Simulation summary

Ba6Sc2Te3O18 (Immm) by HSE06 -> calculated band gap 4.95 eV
MnNi2Ga4 (R-3m) by r2SCAN -> calculated band gap 0.00 eV